Calculated properties

According to transition-state theory on r2SCAN+rVV10, one NH3 molecule in low-density amorphous SiO₂ network (single-cell bottleneck in a ring containing 9 silicon and 9 oxygen atoms, center-to-nearest-atom distance 2.8 Å in the pristine glass, closest approach 2.33 Å between H and O) (remark: not checked against measurements; the glass is a bond-switching model; one of the path's saddles is unconfirmed, so the barrier may be too low; a lower path may be missing; the top is approximate, as no saddle converged; uncertain by an order of magnitude or more; a real film may be far more permeable) has a log₁₀[P/(mol m⁻¹ s⁻¹ Pa⁻¹)] (that cell, dilute gas, 200 °C) of -12.8, a log₁₀[P/(mol m⁻¹ s⁻¹ Pa⁻¹)] (that cell, dilute gas, 400 °C) of -13.2 and a log₁₀[P/(mol m⁻¹ s⁻¹ Pa⁻¹)] (that cell, dilute gas, 900 °C) of -13.4.
According to transition-state theory on r2SCAN on r2SCAN+rVV10 geometries, one CO2 molecule in porous methylated silica glass (SiCOH) containing two CH3 groups per three Si (modeled by Si₂₇C₁₈O₄₅H₅₄) (remark: not checked against measurements; the glass is a bond-switching model; uncertain by an order of magnitude or more; a real film may be far more permeable; in some cells the gas only turns or shifts at the saddle, or the top is approximate, as no saddle converged, or a lower path may be missing, or one of the path's saddles is unconfirmed, so the barrier may be too low) has a log10 permeability in mol/(m s Pa) at 200 °C (dilute-gas limit, median of 5 cells) of -13.7 and a log10 permeability in mol/(m s Pa) at 400 °C (dilute-gas limit, median of 5 cells) of -13.6.